Computed values

Nb$_{14}$S$_5$ (space group Pnma, no. 62) was studied in r2SCAN meta-GGA, where its reflectance (450 nm) equals 55 %, its reflectance (550 nm) equals 57 %, its reflectance (633 nm) equals 60 % and its reflectance (650 nm) equals 60 %. Within r2SCAN+rVV10 shifted to the HSE06 gap, C$_{11}$H$_{20}$PPd (space group P$\bar{1}$, no. 2) is found to have a refractive index at 589 nm (at 50° from a) of 1.76, a refractive index at 589 nm (at 37° from b) of 1.93 and a refractive index at 589 nm (at 41° from a) of 2.08. TiCs$_2$Br$_4$ (space group I4/mmm, no. 139) was studied in r2SCAN+U+rVV10, where its volume equals 36.7 Å³/atom. C$_{11}$H$_8$Br$_2$ (space group P$\bar{1}$, no. 2) was studied in r2SCAN+rVV10, where its energy above hull equals 139 meV/atom, its cohesive energy equals 5.07 eV/atom and its density equals 2.12 g/cm³. CoBa$_2$SbO$_6$ (space group I4/mmm, no. 139) was studied in r2SCAN meta-GGA, where its mean spins with what they induce (Co) equals 3.9 μB. Within r2SCAN meta-GGA, Ni5As (space group Cmmm) is found to have a field gradient Vzz (As) of 0.68 ×10²¹ V/m², a field gradient's asymmetry (As) of 0.55, a quadrupole coupling size (As) of 5.08 MHz and a highest NQR line (As) of 2.67 MHz. Fr2Ni3S4 (space group Fmmm) was studied in r2SCAN+rVV10, where its hole mass (along a) equals 2.3 m_e and its hole mass (along b) equals 2.3 m_e. Co$_3$V$_4$Sc$_2$C$_3$ (space group C2/c, no. 15) was studied in r2SCAN meta-GGA, where its volume equals 11.9 Å³/atom.